Computed values

r²SCAN run on PtPd2Te4Se2 (Cm), S_Se center (next to 3 Pd), 1 in every 6 substituted (remark: doubtful: the average over energy may be far from the value at the Fermi level itself, and can even change the other way) finished: density of states within about 0.4 eV of the Fermi energy = 0.365 states/eV per atom
PBEsol+D3 run on In2Te5(I) (remark: doubtful: it includes the strain energy of another functional's geometry) finished: heat of formation = -0.2 eV per atom; vs measured: In2Te5 (phase not stated): formation enthalpy -175.3 kJ/mol (298.15 K)
HSE run on Pt-Cu compound Pt4Cu (I4/m) finished: density of states within about 0.4 eV of the Fermi energy = 0.647 states/eV per atom
LDA+U run on Ni2PtF8 (C2/m), (001) surface, 12.5 Å film (remark: not the ground state) finished: E_vac − E_CBM = 5.7 eV
r²SCAN run on Pd-Au-In compound PdAu4In (C2/m) finished: shortest interatomic contact = 2.834 angstrom
r²SCAN run on hafnium titanium chromium silicide HfTi3Cr2Si4 (Amm2) (remark: doubtful: the cell and its end members may not have kept one structure) finished: mixing energy relative to Hf2CrSi2 and Ti2CrSi2 in the P4/mbm structure = 10.84 meV per atom
GGA-PBEsol run on strontium palladium antimonide SrPdSb (P6_3/mmc), neutral B_i center, 24-atom cell, chemical potentials of the pure elements (remark: doubtful) finished: energy of formation = 1.3 eV
r²SCAN run on IrCo5 (P-62m), (10-10) surface, 7.5 Å film finished: total magnetic moment per atom = 1.7 μB per atom
PBEsol+DMFT run on Ta3V2CN4 (P-6m2) finished: largest long-lived d-shell local moment in the paramagnetic state = 0.217 Bohr magnetons, instantaneous d-shell moment (maximum over sites) = 1.730 Bohr magnetons
r²SCAN run on RbHS (P21/m), (010) surface, 10.1 Å film finished: ionization potential = 4.8 eV
OFR2 run on Sb2ScAlO6 (R3m) finished: calculated band gap Eg = 3.2 eV
r²SCAN run on Sr-Pt-Zn compound Sr2PtZn (Amm2), (0 1 0) face, 4.4 Å thick film finished: mean NN distance = 2.767 angstrom, film thickness (nucleus to nucleus) = 3.767 angstrom, shortest interatomic contact = 2.518 angstrom
r²SCAN run on SrAg2GeS4 (I222), Cu_Ag center, 1 in every 8 substituted finished: substitutional energy = 0.0 eV
optPBE-vdW run on Sc-Ag-Zn compound ScAg8Zn2 (C2/m), (1 1 0) face, 7.9 Å thick film finished: density of states within about 0.2 eV of the Fermi energy = 0.462 states/eV per atom
HSE06+D3 run on Hf2S3Te (C2/m), atomically thin sheet, number of layers: 4 finished: calculated band gap Eg = 0.5 eV
GGA-PBEsol run on La2FeCoSn2N2 (P-4m2) finished: total magnetic moment per atom = 0.4 μB per atom